DFT results

Q: What does HSE06 give for SnNiCuAgTe4 (I-4)?
A: The computed band gap Eg is 0.0 eV.

Q: What does LDA give for Al3GaN3As (P3m1) (-2.4% (0001) biaxial strain)?
A: The computed band gap Eg is 0.0 eV.

Task: estimate the HSE06 result for AgRbCsSb (Ama2) (+1.5% (001) biaxial strain).
Answer: computed band gap Eg 1.7 eV

Q: What does mTASK give for HgCaBaSb2 (Cmc21)?
A: The computed band gap Eg is 0.9 eV.

Q: What does DSH give for Cs2Rb2Au2AsP (Pm)?
A: The computed band gap Eg is 2.1 eV.

Task: estimate the PBEsol result for V2TaC (P63/mmc).
Answer: computed band gap Eg 0.0 eV

Task: estimate the rVV10 result for YAt3 (Cmcm).
Answer: computed band gap Eg 1.2 eV

Q: What does PBE0 give for Cd3Mg3S5Se (P3m1)?
A: The computed band gap Eg is 3.4 eV.

Task: estimate the HISS+SOC result for In2RhPd (Fm-3m).
Answer: computed band gap Eg 0.0 eV

Task: estimate the PBEsol+DMFT result for niobium monosulfide (P-6m2) (+1% (10-10) biaxial strain).
Answer: computed band gap Eg 0.0 eV

Task: estimate the HSE06 result for Cu4AuHf (F-43m) (under 8 GPa).
Answer: computed band gap Eg 0.0 eV

Task: estimate the HSE06 result for Ca4MgO5 (I4/m).
Answer: computed band gap Eg 5.7 eV